DFT results

| compound | space group | functional | remark | Pugh's ductility index (B/G) | compressional wave velocity [km s⁻¹] | shear wave velocity [km s⁻¹] | average acoustic velocity [km s⁻¹] | Debye temperature θD [K] | minimum lattice thermal conductivity [W/m-K] |
|---|---|---|---|---|---|---|---|---|---|
| CaFeCoB2 (calcium iron cobalt boride) | I-4m2 | DFT-r2SCAN | metallic, and in good metals electrons carry most of the heat | 1.54 | 6.47 | 3.82 | 4.23 | 540 | 1.4 |